When an O vacancy with added H near the Al₂O₃/Ga-terminated GaAs(001) interface (0.1 Å into the amorphous Al2O3 from interface 1, the upper cation-terminated (001) face of GaAs against Al2O3) is calculated with hybrid DFT (HSE06) (remark: one site in one model; this method missed its lab check), the isotropic Ga-69 hyperfine coupling of the atom with the most spin (charge state 0) is 4582.6 MHz.
We ran hybrid DFT (HSE06) on interstitial H near the β-Ga₂O₃(-201)/a-SiO₂ interface (0.1 Å into the β-Ga2O3 from interface 2, bonded to 1 O at charge +1, bonded to 1 Ga at charge -1) (remark: one site in one model; the H stays a proton, with its electrons on the stack's own atoms; this method missed its lab check) and found that its isotropic Ga-69 hyperfine coupling of the atom with the most spin (charge state 0) is 5625.5 MHz.
We ran hybrid DFT (HSE06) on vacant N site near the boundary between Al₂O₃ and Al₀.₂₅Ga₀.₇₅N(0001) (interface 2: N-polar Al₀.₂₅Ga₀.₇₅N(000-1) against Al₂O₃, site 6.1 Å into Al₀.₂₅Ga₀.₇₅N with 4 Ga neighbours) (remark: one site in one model; this method missed its lab check) and found that its isotropic Ga-69 hyperfine coupling of the atom with the most spin (charge state +2) is 162.8 MHz.
When a Ga vacancy near the interface of SiO2 on GaN(1-100) (1.5 Å into the GaN from interface 2, at a site bonded to 4 N) is calculated with hybrid DFT (HSE06) (remark: one site in one model; the defect moves or rebonds away from this site; this method missed its lab check), the isotropic Ga-69 hyperfine coupling of the atom with the most spin (charge state +2) is 327.5 MHz.